| Compound | Case | Functional | Remark | Φ_bare [eV] |
|---|---|---|---|---|
| bare Ir(111) | ordered monolayer of the thiol C11H25NS (R-SH → RS* + ½ H2, R = 11-aminoundecyl), 4.49 molecules per nm², 2 per cell | BEEF-vdW on rev-vdW-DF2 geometries | not checked against measurements | 5.72 |